DFT results

Formula; Symmetry; Method; ΔH_f [eV/atom]
delafossite YCuO2; R-3m; r2SCAN+rVV10; -2.61